{"formula": "ordered Mg0.5Zn0.5Se", "sg": "P-4m2", "case": "substitutional iron on the magnesium site (Fe(Mg)), 25% Fe substitution", "xc": "RPBE", "net spin moment of the cell [μB]": 4, "largest spin moment on one atom [μB]": 3.217}
{"formula": "GeSi3C3Sn", "sg": "R3m", "case": "(11-20) surface, 5.0 Å film", "xc": "GGA-PBEsol", "density of states within about 0.2 eV of the Fermi level [states/eV per atom]": 0.283}
{"formula": "NiAs-type BiNi", "case": "(10-10)-oriented surface, d_slab = 7.1 Å", "xc": "GGA-PBE", "calculated band gap [eV]": 0.00, "measured": "bulk BiNi (B8_1, P63/mmc): band gap = 0 eV (a metal, no gap)"}
{"formula": "beta-Sn3N4", "case": "(0001)-oriented surface, d_slab = 6.9 Å", "xc": "GGA-PBE", "calculated band gap [eV]": 0.20, "measured": "bulk Sn3N4 (γ, spinel, Fd-3m): band gap = 1.55 eV"}